Compound  Case  Functional  Remark  TS O···Si distance (bond cleavage) [Å]  Modulus of the imaginary harmonic frequency of the transition structure on a rigid slab [cm⁻¹]  Bader charge on the adsorbate in the transition state (net) [e]  Zero-point energy contribution to the forward activation barrier [eV]
the reaction SiO* → O* + Si* on Si-terminated Mo3Si(110) precovered with 17.7 Si per nm²  1.35 nm² cell  rev-vdW-DF2  the barrier may be too high, as the path starts above the reactants' lowest state; the search may have missed a lower arrangement of the layer  2.38  66  -1.24  -0.03